Li16Zn8Al16Se37S2 [P1] was studied in HSE06, where its calculated band gap E_g equals 3.18 eV.

Within r2SCAN, Al1 Ga2 In1 O6 [No. 33] is found to have a net magnetization of 0.00 μ_B/atom.

Ge1 O3 Ti1 [No. 148] was studied in r2SCAN+U+rVV10, where its V/N equals 13.8 Å³/atom.

Within r2SCAN+D4, Ti3Te7 [Pmmn] is found to have a bulk elastic modulus of 26 GPa.

O7 Sb2 Sr2 [No. 227] was studied in r2SCAN+rVV10, where its formation energy per atom equals -2.33 eV/atom.

cubic Zr2C (no spin) was studied in r2SCAN, where its ρ_calc equals 6.16 g/cm^3, its cohesive energy per atom equals 7.07 eV/atom and its density of states at the Fermi level equals 0.288 per eV per atom.

Within r2SCAN, Ni7 Si1 [No. 123] is found to have a ρ_calc of 8.69 g/cm^3, a ΔE vs. competing phases of 17 meV per atom, a cohesive energy per atom of 4.86 eV/atom and a density of states at the Fermi level of 0.87 per eV per atom.

Within r2SCAN, the (013) surface of HfCuSi [Pnma] is found to have a work function Φ of 4.21 eV.

Within r2SCAN, FeNiPt [Cmmm] is found to have a formation energy per atom of -0.25 eV/atom.

Cu1 Mo11 O48 Ta12 [No. 1] was studied in r2SCAN+U, where its net magnetization equals 0.01 μ_B/atom.

In1 Mg2 P1 Se2 [No. 44] was studied in HSE06, where its hole Fermi surface complexity factor (HSE06) equals 1.9, its smallest principal hole effective mass (HSE06) equals 0.72 m_e, its HSE06 hole effective mass along the heaviest direction equals 1.47 m_e, its HSE06 minimum direct VB1–VB2 splitting near the VBM equals 0.04 eV, its assured p-type complexity factor at the HSE06 level equals 1.9 and its assured valence-band density of states effective mass at the HSE06 level equals 1.43 m_e.

Ba3In2Ge2Br2 [P63/mmc] was studied in r2SCAN+rVV10, where its V/N equals 33.5 Å³/atom.